SiO2/4H-SiC (polar faces, model 4), C atom (bonded to 1 C at 1.45 Å and 2 Si at 1.89 to 1.93 Å; 1.7 Å from the defect's centre; 1.5 Å into the 4H-SiC from the interface at the Si face (0001) of 4H-SiC) at a regular C-C bond with added 2 F (charge +1; spin moment 1 μB; 0.1 Å into the 4H-SiC from the interface at the Si face (0001) of 4H-SiC) in a stack / HSE (remark: one small model of the interface; the passivant doesn't stay bonded at the defect; a bond of the stack has broken; the named bond stays whole, and another breaks) / intrinsic-atomic-orbital (IAO) charge of C (ground state) -0.50 e